Compound  Space group  Functional  Result
CaH6Pt  R-3m, No. 166  r2SCAN  hole effective mass in the ab plane 0.51 mₑ; mh* along c 0.44 mₑ
beta-ITe  -  r2SCAN+rVV10  hole effective mass at 12° from the a* axis 0.93 mₑ; effective hole mass along a direction tilted 12° from the c axis 1.3 mₑ; mh* (∥ b) 2.1 mₑ
CeCs2Na2Se4  C2/m, No. 12  r2SCAN+rVV10  hole effective mass mh* at 7° from [100] 1.7 mₑ; mh* (∥ b) 1.9 mₑ; valence-band hole effective mass at an angle of 7° to the reciprocal axis c* 6.9 mₑ
K5Hf2F13  C2/m  r2SCAN  mh* (∥ b) 10 mₑ
FrMgSb  P4/nmm, No. 129  r2SCAN+rVV10  hole effective mass in the ab plane 0.46 mₑ; mh* along c 4.3 mₑ
AgSScSe  Cm, No. 8  r2SCAN  mh* (∥ b) 0.20 mₑ; effective mass of holes at an angle of 4° to [101] 0.47 mₑ; effective mass of holes at an angle of 4° to [10−1] 1.2 mₑ
CaCl6RbRu  P312, No. 149  r2SCAN+rVV10  hole effective mass in the ab plane 14 mₑ
KLi3Np2S6  C2/m  r2SCAN  mh* (∥ b) 0.84 mₑ; m*h,a 4.5 mₑ
C7H10N2O2  P-1, No. 2  r2SCAN+rVV10  hole effective mass mh* at 14° from [100] 3.8 mₑ; valence-band hole effective mass at an angle of 7° to the reciprocal axis c* 17 mₑ; hole effective mass at 12° from the b axis 21 mₑ
BaLaAgSe3  Cmcm  r2SCAN+rVV10  m*h,a 0.73 mₑ; mh* (∥ b) 1.1 mₑ; mh* along c 1.3 mₑ
AlBiCl6  P21/c, No. 14  r2SCAN+rVV10  effective mass of holes at an angle of 18° to [101] 17 mₑ; effective mass of holes at an angle of 3° to [10−1] 22 mₑ; mh* (∥ b) 29 mₑ
CdF4Tl2  I4/mmm, No. 139  r2SCAN  hole effective mass in the ab plane 2.1 mₑ; mh* along c 1.8 mₑ
LiBa4W2N7  P2/c  r2SCAN  mh* (∥ b) 5.9 mₑ; hole effective mass at 8° from the a* axis 6.4 mₑ; effective hole mass along a direction tilted 8° from the c axis 17 mₑ
RbKLi2Se2  P4mm  r2SCAN+rVV10  hole effective mass in the ab plane 0.94 mₑ; mh* along c 12 mₑ
C8H16N2O6Zn  P21/c, No. 14  r2SCAN+rVV10  mh* (∥ b) 2.1 mₑ; m*h,a 2.9 mₑ
monoclinic HfMo2O8  C2/c, No. 15  r2SCAN  hole effective mass mh* at 10° from [100] 2.5 mₑ; mh* (∥ b) 4.1 mₑ; valence-band hole effective mass at an angle of 10° to the reciprocal axis c* 6.9 mₑ
Sr2NpTiO6  C2/m  r2SCAN  mh* (∥ b) 5.3 mₑ; valence-band hole effective mass at an angle of 19° to the reciprocal axis c* 8.1 mₑ
BrCl3Nb  C2/m, No. 12  r2SCAN+rVV10  mh* (∥ b) 11 mₑ
Ag2S6Sc2Ti  P-31m, No. 162  r2SCAN  hole effective mass in the ab plane 0.37 mₑ; mh* along c 0.65 mₑ
BiBr6Dy  C2, No. 5  r2SCAN+rVV10  hole effective mass at 4° from the a* axis 1.3 mₑ; effective hole mass along a direction tilted 4° from the c axis 2.4 mₑ; mh* (∥ b) 2.9 mₑ
Cl6CuIrRb2  P-3m1, No. 164  r2SCAN+rVV10  hole effective mass in the ab plane 15 mₑ
La2N4Pu  Pbam, No. 55  r2SCAN  mh* along c 3.8 mₑ
O7PSc3  R3m, No. 160  r2SCAN  hole effective mass in the ab plane 3.8 mₑ; mh* along c 2.6 mₑ
Cl6InKMg  P-31c, No. 163  r2SCAN+rVV10  hole effective mass in the ab plane 6.3 mₑ; mh* along c 9.4 mₑ